Task: estimate the PBEsol result for Sn3S2BrCl in Cm (remark: doubtful).
Answer: volume 30.0 Å³ per atom